compound & case & theory & remark & work function of the adsorbate-covered surface [eV] \\
\hline
Ru(0001) (clean surface) & reacted Si(nPr)Cl3 (split into C3H7Cl2Si (on Ru) and Cl (on Ru)), adsorbed at an areal density of 0.99/nm² & r2SCAN on r2SCAN+rVV10 geometries & other products may be lower & 4.45 \\
Ir(111), with a quarter layer of O in fcc hollows (2×2) & reacted SF4 (split into F2OS (with O from the slab, on Ir) and 2 × F (on Ir)), coverage 0.98 per nm² & r2SCAN on r2SCAN+rVV10 geometries & other products may be lower & 6.33 \\
bare Mo(110) & reacted GeH4 (split into GeH (on Mo) and 3 × H (on Mo)), coverage 0.89 per nm² & r2SCAN on r2SCAN+rVV10 geometries & other products may be lower & 4.63 \\
Cu(100) (clean surface) & intact adsorbed EtOH, adsorbed at an areal density of 0.99/nm² & r2SCAN on r2SCAN+rVV10 geometries & - & 3.84 \\
clean RuAl(110) surface & intact adsorbed NO, adsorbed at an areal density of 1.00/nm² & r2SCAN on r2SCAN+rVV10 geometries & at best metastable, as a reacted form is lower & 4.84 \\